Computed values

With r2SCAN on HSE06 geometries, we obtain for Ga-site Ru in wurtzite gallium mononitride (charge +2, spin 1/2, about Cs symmetry, nucleus: Ga with 4 N at 1.92 to 2.07 Å, 3.19 Å from the atom with the most spin) a ⁶⁹Ga quadrupole coupling constant of 37.5 MHz and a ∫(ρ↑ − ρ↓) dV over the atom's Voronoi cell of 0.014 electrons.